Simulation summary

Within DFT (r2SCAN), an interstitial O2 molecule in amorphous InGaZnO4 of low density (4.75 g/cm³) (charge -1, as a superoxide ion, with O bonded to Zn at 2.10 Å, and O bonded to Zn at 1.96 Å) (remark: a learned potential made the glass; in a larger cell the conduction band may take its electrons) is found to have an O–O bond distance of 1.324 Å, a maximum harmonic wavenumber ν̃_max of the defect atoms, host held fixed of 1192 cm^-1 and an average partial charge of that oxygen from Bader analysis of -0.35 e. Within DFT (r2SCAN), self-trapped holes (a peroxide at charge +2) in amorphous In-Zn oxide (In:Zn = 1:2) (charge +2, as a peroxide ion, with O bonded to Zn at 2.11 Å, In at 2.16 Å, In at 2.32 Å, and O bonded to In at 2.22 Å, In at 2.34 Å) (remark: a learned potential made the glass; the holes would rather be in the valence band) is found to have an O–O bond distance of 1.541 Å, a maximum harmonic wavenumber ν̃_max of the defect atoms, host held fixed of 780 cm^-1 and an average partial charge of that oxygen from Bader analysis of -0.72 e.